DFT results

Q: What does HSE06 on r²SCAN+rVV10 geometries give for Os-substituted 2H-MoSe₂ (P63/mmc, 4.17% of Mo replaced, N_Os = 6.7×10²⁰ cm⁻³) (3D bulk layered phase, charge-neutral ordered dopants, undoped r2SCAN+rVV10 cell, mm2 dopant site, no spin-orbit) (remark: not checked against measurements; another form is close in energy, and other methods may prefer it)?
A: The computed in-gap impurity band centroid above the valence band edge is 0.40 eV, the computed energy of the in-gap impurity band bottom with respect to the valence band edge is 0.28 eV, the computed maximum energy of the in-gap impurity band (IB), referenced to E_v is 0.47 eV, the fractional occupancy f of the in-gap impurity band is 100 %, the in-gap IB weight on Os is 19 % and the weight on the first coordination shell of Os of the impurity band (IB) within the bandgap is 11 %.

Task: estimate the TASK on r²SCAN geometries result for heavily selenium-doped 4H-SiC (P6_3mc) with 1.56% carbon-site substitution (7.6×10²⁰ cm⁻³) (periodic dopant array (neutral), hexagonal site, first shell 4 Si, lattice not relaxed for doping (undoped r2SCAN), Cs point group at the site, without SOC) (remark: not checked against measurements; another form is close in energy, and other methods may prefer it).
Answer: computed in-gap impurity band centroid above the valence band edge 2.21 eV, computed energy of the in-gap impurity band bottom with respect to the valence band edge 1.87 eV, computed maximum energy of the in-gap impurity band (IB), referenced to E_v 2.35 eV, fractional occupancy f of the in-gap impurity band 100 %, in-gap IB weight on Se 3 % and weight on the first coordination shell of Se of the impurity band (IB) within the bandgap 25 %

Q: What does TASK on r²SCAN geometries give for InGaZnO4 (R3m) with Pb on 6.25% of the Zn sites (7.7×10²⁰ cm⁻³) (crystal with Ga and Zn in separate layers, periodic array of neutral dopants, at the undoped r2SCAN lattice, site symmetry m, no spin-orbit coupling) (remark: not checked against measurements)?
A: The computed in-gap impurity band centroid above the valence band edge is 1.30 eV, the computed energy of the in-gap impurity band bottom with respect to the valence band edge is 1.21 eV, the computed maximum energy of the in-gap impurity band (IB), referenced to E_v is 1.32 eV, the fractional occupancy f of the in-gap impurity band is 100 %, the in-gap IB weight on Pb is 29 % and the weight on the first coordination shell of Pb of the impurity band (IB) within the bandgap is 54 %.

Q: What does LAK on r²SCAN+rVV10 geometries give for 2H-MoTe2 (P63/mmc) with Os on 4.17% of the Mo sites (5.4×10²⁰ cm⁻³) (bulk layered crystal, periodic array of neutral dopants, at the undoped r2SCAN+rVV10 lattice, site symmetry mm2, no spin-orbit coupling) (remark: not checked against measurements)?
A: The computed in-gap impurity band centroid above the valence band edge is 0.37 eV, the computed energy of the in-gap impurity band bottom with respect to the valence band edge is 0.26 eV, the computed maximum energy of the in-gap impurity band (IB), referenced to E_v is 0.44 eV, the fractional occupancy f of the in-gap impurity band is 100 %, the in-gap IB weight on Os is 15 % and the weight on the first coordination shell of Os of the impurity band (IB) within the bandgap is 8 %.